First-principles data

## Tl4AgNp3S8 (R-3m)
r²SCAN+rVV10 results
net spin moment: 0.62 μ_B/atom

## AlAgGeSe₄ (#82)
r²SCAN+rVV10 results
mean Bader charge on silver atoms: 0.33 e
mean Bader charge on aluminum atoms: 2.21 e
mean Bader charge on germanium atoms: 1.04 e
mean Bader charge on selenium atoms: -0.89 e

## C₈H₁₅NO₆ (#4)
r²SCAN+rVV10 results
V/N: 7.8 Å3/atom

## ZnTa₃N (#63)
DFT-r2SCAN results
distance between the nearest tantalum and nitrogen atoms: 2.14 angstrom
distance between the nearest tantalum and zinc atoms: 2.63 angstrom

## Zn₃CuMg₂ (#166)
DFT-r2SCAN results
D(EF): 0.22 per eV per atom

## Nb₂TiZnPb₄O₁₂ (#6)
DFT-r2SCAN results
Ti quadrupolar coupling magnitude: 12.6 MHz
max. NQR freq. (Ti): 2.58 MHz
principal component of the electric field gradient at the niobium site: 8.29 ×10²¹ V/m²
(Vxx − Vyy)/Vzz at the Nb site: 0.55
Nb quadrupolar coupling magnitude: 64.2 MHz
max. NQR freq. (Nb): 10.4 MHz

## BaYF6 (P-1)
DFT-r2SCAN results
V/N: 15.1 Å3/atom

## CrBaCl₄ (#12)
DFT-HSE06 results
maximum absolute site-projected moment within Cr spheres: 3.44 μB